1. La-Rh-Sn compound LaRh4Sn6 (space group I-42m, #121), (0 0 1) surface, 9.6 Å film: r2SCAN+SOC density of states within about 0.2 eV of the Fermi energy 0.489 states/eV per atom
2. CdHgZn2Te3Se (space group Pm, #6): HSE06 (remark: doubtful: it includes the strain energy of another functional's geometry) formation energy referenced to the Pm phases of CdHgZn2Te4 and CdHgZn2Se4 -2.654 meV per atom
3. Pd-Au-Zn compound Pd2AuZn (space group P4/mmm, #123): r2SCAN+SOC density of states within about 0.4 eV of the Fermi energy 0.258 states/eV per atom
4. manganese platinum selenide MnPt2Se6 (space group C2/m, #12), freestanding sheet, 1 layer: HSEsol electron affinity 4.92 eV
5. cubic CaF2: PBEsol electron band mass 0.55 m₀
6. MgHgSi2As4 (space group I-4, #82), Sb_Si (site 2 of 2), 1 in 16: PBEsol+D3(BJ) (remark: doubtful: it includes the strain energy of another functional's geometry) ΔE_sub 1.41 eV
7. La-Ir-In-Sn compound La3IrIn3Sn2 (space group P31m, #157), Ir_In[0], 27-atom cell: HSE06 density of states within about 0.4 eV of the Fermi energy 0.321 states/eV per atom
8. Pd15CuIn4 (space group P4/mmm), neutral N interstitial, 40-atom cell, from the pure elements: PBEsol defect formation enthalpy ΔHf 1.38 eV
9. Ti4AuSbN2 (space group P-6m2, #187), Sn_Sb, 1 in 4: HSE06 density of states within about 0.4 eV of the Fermi energy 0.535 states/eV per atom
10. Sr-La-Ir-Ga compound SrLaIr2Ga2 (space group P-3m1, #164), (11-20) surface, 6.4 Å film: r2SCAN work function φ 3.35 eV
11. Ti-Au compound TiAu8 (space group I4/mmm, #139), Pt_Au (next to 11 Au and 1 Ti), 1 in 24: PBEsol ΔE_sub -0.19 eV
12. Ta-Ni compound TaNi3 (space group P63/mmc, #194), (0001) surface, 8.5 Å film: LDA (VWN) (remark: doubtful: it includes the strain energy of another functional's geometry) surface formation energy 2.60 J/m2
13. Rh-Co compound Rh5Co7 (space group P3m1, #156), Ag_Rh (site 4 of 5), 20% Ag: optB88-vdW density of states within about 0.4 eV of the Fermi energy 1.216 states/eV per atom, spin polarisation in the vicinity of the Fermi level -15.90 %, total spin moment ms of the cell 12.75 μ_B, largest on-site spin moment 1.719 μ_B
14. Sr2Ti3O8 (space group C2/m), In substituting for Ti (site 2 of 2), 1 in 6: RS-DDH (remark: doubtful) calculated largest spacing between adjacent energy levels near the Fermi level 2.673 eV
15. Mo2SSe2Te (space group Cm, #8): HSE06+D3 calculated lowest direct band-gap energy E_dir 1.647 eV
16. Pt-Pd-In compound Pt2Pd4In (space group C2/m, #12), (1 0 0) surface, 8.6 Å film: PBEsol density of states within about 0.2 eV of the Fermi energy 1.236 states/eV per atom